W (tungsten) in Im-3m, no. 229, substitutional rhodium dopant; r²SCAN; Bader charge of Rh: -0.85 e; magnetic moment of Rh: 0 μB; relaxation volume: -1.4 Å³; shortest Rh-W distance: 2.77 Å
gallium dangling bond back-bonded to three N atoms with an Cl atom added, near the interface of SiO2 on the polar faces of GaN, interface 1 (SiO2 on Ga-polar GaN(0001)), 0.6 Å into the GaN; HSE06 (remark: one site in one model; one charge is only metastable; a lower structure may be missing; the passivant doesn't stay bonded at the defect; the defect moves or rebonds away from this site; this method missed its lab check); transition level above valence band of GaN (0/-1): 3.53 eV
RP-type layered perovskite Ca5Hf4O13, fully relaxed, space group Cmc2_1, axes of the ideal Ruddlesden-Popper cell with a ≤ b; LDA (remark: not checked against measurements); mean polar displacement of Hf along a: 0.020 Å; mean polar displacement of Hf along b: 0.020 Å; mean polar displacement of Hf along c: 0.000 Å; ionic polarization from formal charges: 8.3 μC/cm²
gaseous BCl2(NC4H8), name: dichloro(pyrrolidino)borane; binary-encounter-Bethe (BEB) theory on G0W0 levels//ωB97X-D3(BJ) (remark: not checked against measurements); electron energy at the peak of the ionization cross section: 72 eV
amorphous Ga-Zn oxide (Ga:Zn = 5:1), Ga atom (bonded to 5 O; 3.86 Å from the defect) at interstitial H (charge -1; as H on metal; nearest metals Ga at 1.6 Å, Ga at 2.3 Å, Ga at 2.6 Å, Ga at 3.0 Å and Ga at 3.2 Å); r²SCAN (remark: such values missed their lab check; a learned potential made the glass; usually not the lowest form at this charge; the sign means little, as η is near 1); quadrupole coupling C_Q of ⁷¹Ga: -8.1 MHz; field-gradient asymmetry η: 0.93
the second transition state in the aqueous cleavage of the Si-O bond of Si(OH)2-O in the ring Si(OH)2O(SiH2O) (a cluster model of strained SiO2) by H2PO4⁻, 3 further explicit waters, etchant at 1 mol/L, associative path; at this point: Si-O breaks; ωB97M-V/SMD//B3LYP-D4; Si-O Wiberg bond order (bond to the leaving group): 0.31; intrinsic atomic orbital charge on the central Si: 1.86 e; intrinsic atomic orbital charge on the leaving O: -1.03 e
In-Ga-O in the amorphous phase (In:Ga at. ratio 1:2), Ga atom (bonded to 4 O at 1.83 to 1.88 Å), defect-free quenched configuration #6; HSE06 on r2SCAN geometries (remark: such values missed their lab check; a learned potential made the glass); quadrupole coupling C_Q of ⁷¹Ga: 27.3 MHz
monoclinic hafnium oxide, substitutional scandium on the hafnium site next to substitutional tantalum on the hafnium site, lowest-energy configuration for each charge state; HSEsol (remark: not checked against measurements); relaxation volume (charge 0): -3.9 Å³; slope of the formation energy with tensile biaxial strain in the (001) plane (charge 0): 72 meV/%; slope of the formation energy with tensile strain under uniaxial stress along [100] (charge 0): 19 meV/%